Calculated properties

[B3LYP-D4/C-PCM] the second transition state in the aqueous oxidation of the Si-Si bond of SiH(OH)-Si on an edge of a ten-atom cage cut from silicon and capped with H, as on a (100) face (a cluster model of silicon) by H2O2 with HF, 3 further explicit waters, etchant at 1 mol/L, its parts already together, multistep oxidation; at this point: Si-O forms, Si-Si breaks, O-O breaks and 3 H transfers: Si-Si distance (bond to the leaving group) = 2.483 Å, magnitude of the imaginary frequency = 350 cm-1
[B3LYP-D4/C-PCM] second transition state in the aqueous cleavage of the Si-Si bond of SiH2F-SiH3 (a cluster model of silicon) by HF2⁻ with NH4⁺, 3 further explicit waters, etchant at 1 mol/L, its parts already together, associative path; at this point: Si-Si breaks: Si-Si distance (bond to the leaving group) = 3.175 Å, magnitude of the imaginary frequency = 63 cm-1
[B3LYP-D4/C-PCM] first transition state in the aqueous oxidation of the Si-Si bond of Si(OH)3-SiH2OH (a cluster model of silicon) by peracetic acid, 3 further explicit waters, etchant at 1 mol/L, multistep oxidation; at this point: Si-O forms: Si-Si distance (bond to the leaving group) = 2.350 Å, magnitude of the imaginary frequency = 35 cm-1
[ωB97X-D3(BJ)] gas-phase oxidative addition MoHCp(CO)2 + Si2H6 → MoH(SiH3)2Cp(CO)2: Si-Si distance (broken bond, in the product) = 2.95 Å, Si-Si Mayer bond order (broken bond, in the product) = 0.14, Mo-Si distance (new bond in the product) = 2.52 Å, Hirshfeld charge on the Mo in the product = 0.25 e